Computed values

According to HSE06, NaRuPb$_{2}$O$_{6}$ (sodium ruthenium lead oxide) [R3] (remark: doubtful: it relaxed to a cell whose proportions differ from the given one's by over 8%) has a cell volume per atom of 14 Å^3/atom.
According to r²SCAN, Ge$_{3}$SeTe$_{2}$ [Immm] has a cell volume per atom of 25 Å^3/atom.
According to LDA, PbSc$_{2}$RuO$_{6}$ (lead scandium ruthenium oxide) [R3] (+2% biaxial strain in the (0001) plane, other dimensions held) has a density of electronic states g(E) within roughly 0.2 eV on either side of the Fermi level of 0.502 states/eV per atom, a spin polarization near the Fermi level of -94.77 % and a highest spin moment of any atom of 1.380 μB.
At the PBEsol level, intermetallic TaWMo$_{4}$ [Cmmm] shows a lowest zone-center optical phonon frequency (negative if imaginary) of 145.7 cm^-1.
According to PBEsol, PdRuF6 [R-3] (+1% biaxial strain in the (0001) plane) (remark: doubtful: two programs disagree under PBEsol) has a density of electronic states g(E) within roughly 0.2 eV on either side of the Fermi level of 0.775 states/eV per atom.
At the optB88-vdW level, intermetallic IrRhZnAl [F-43m] shows a lowest zone-center optical phonon frequency (negative if imaginary) of 166.6 cm^-1.
According to r2SCAN0, LaY$_{3}$O$_{8}$ (lanthanum yttrium oxide) [Cm] (remark: doubtful: it includes the strain energy of another functional's geometry) has a mixing enthalpy with respect to Amm2 LaO$_{2}$ and Amm2 YO$_{2}$ of 5.888 meV per atom.
According to HSE06, ordered GaMo$_{0.5}$W$_{0.5}$O$_{4}$F [P-4m2] (-0.8% uniaxial strain along [100]) has a lattice parameter c of 4.066 angstrom, a crystal density of 5.253 g/cm³, a mean distance to the closest neighbouring atom of 1.801 angstrom, a minimum first-shell distance around F of 1.917 angstrom, a first-shell F bond distance (max.) of 2.149 angstrom and a ⟨ε$_{⊥}$⟩ of 0.446 %.